Computed values

Calculations on Mn3Fe2Co3 (Pmm2) with HSE06 (remark: doubtful: it includes the strain energy of another functional's geometry) yield a ΔEf of 0.69 eV atom⁻¹. Calculations on InCdAsTe (R3m) with PBEsol yield a ΔEf of -0.25 eV atom⁻¹.